| Formula | Symmetry | System | Theory | Result |
|---|---|---|---|---|
| Ba1 O3 Ti1 | P4mm, tetragonal | cell parameters taken from PbTiO<sub>3</sub> | DFT-PBE | average distance from each atom to its closest neighbor 2.044 Å |
| Cd2InAl3O8 | Cm | +4.5% biaxial strain in the (001) plane, other dimensions held | DFT-PBEsol | average distance from each atom to its closest neighbor 1.997 Å; shortest center-to-vertex distance in the In coordination polyhedron 2.216 Å; longest In bond length in the first coordination shell 2.283 Å |
| ordered Ga<sub>2</sub>S<sub>1.5</sub>Se<sub>1.5</sub> | P2/m, monoclinic | cell parameters taken from In<sub>4</sub>S<sub>3</sub>Se<sub>3</sub> | PBE+D3(BJ) | average distance from each atom to its closest neighbor 2.529 Å; average of the 6 shortest interatomic distances from the Ga site 2.663 Å |
| Bi2 Ga1 Tl1 | P4/mmm, tetragonal | cell parameters taken from TlInBi<sub>2</sub> | DFT-PBEsol | average distance from each atom to its closest neighbor 3.386 Å; average of the 12 shortest interatomic distances from the Ga site 3.457 Å |
| As3 Bi1 In3 P1 | Amm2, orthorhombic | cell parameters taken from TlIn<sub>3</sub>PAs<sub>3</sub> | DFT-PBE | average distance from each atom to its closest neighbor 2.641 Å; average of the 4 shortest interatomic distances from the Bi site 2.803 Å |
| Cl2 Li5 P1 S4 | Amm2, orthorhombic | uniaxial ε_[010] = +1.5%, ε<sub>⊥</sub> = 0 | DFT-r2SCAN | average distance from each atom to its closest neighbor 2.224 Å; shortest center-to-vertex distance in the Li coordination polyhedron 2.314 Å |
| Al3 N8 Y5 | C2/m, monoclinic | cell parameters taken from Sc<sub>5</sub>Al<sub>3</sub>N<sub>8</sub> | DFT-r2SCAN | average distance from each atom to its closest neighbor 2.107 Å; average of the 6 shortest interatomic distances from the Y site 2.251 Å |
| ordered HgS<sub>0.5</sub>Te<sub>0.5</sub> | R3m, rhombohedral | uniaxial ε_[11-20] = +1.5%, ε<sub>⊥</sub> = 0 | DFT (LDA) | average distance from each atom to its closest neighbor 2.595 Å; shortest center-to-vertex distance in the Hg coordination polyhedron 2.512 Å; longest Hg bond length in the first coordination shell 2.786 Å |